DFT results

Pr2Cu4As5 in #139 / r²SCAN / formation energy: -0.69 eV/atom
ScBeAlC2 in #156 / r²SCAN / formation energy: -0.54 eV/atom
NiCN2 in #194 / PBE / formation energy: 0.29 eV/atom
KNa2PS4 in #121 / r2SCAN+rVV10 / formation energy: -1.09 eV/atom
RbTl2SbF6 in #1 / r2SCAN+rVV10 / formation energy: -2.38 eV/atom
Ca2Hg3Tl3 in Pn-3m / r²SCAN / formation energy: -0.33 eV/atom
PaN in #194 / r²SCAN / formation energy: -1.63 eV/atom
Ca2Fe2O5 in Pmn21 / r2SCAN+U / formation energy: -2.31 eV/atom [measured: Ca2Fe2O5 (Pnma): formation enthalpy = -511.3 kcal/mol (298 K)]
Ca2AlVO6 in #148 / r2SCAN+U / formation energy: -3.10 eV/atom
GdCdCrS4 in #74 / PBE / formation energy: -1.12 eV/atom
SmRhIn in #189 / PBE / formation energy: -0.72 eV/atom
BeMnCl4 in #7 / r2SCAN+U / formation energy: -1.59 eV/atom
MgNiPtO4 in #74 / HSE06 / formation energy: -1.45 eV/atom
Cr2NbWO8 in Cmmm / r²SCAN / formation energy: -2.50 eV/atom
CuCr2Se2SCl in #156 / r²SCAN / formation energy: -0.83 eV/atom
RbBi2IF6 in #44 / r2SCAN+rVV10 / formation energy: -2.42 eV/atom